Crystal, Case, Functional, Remark, QCC C_Q for In-115 [MHz], Quadrupole asymmetry parameter η
"InGaZnO4 (amorphous, low density, 5.53 g/cm³)", "In atom (bonded to 6 O at 2.09 to 2.29 Å), defect-free, quenched sample 3", DFT (r2SCAN), "such values missed their lab check, which had only other elements; a learned potential made the glass", -231, 0.88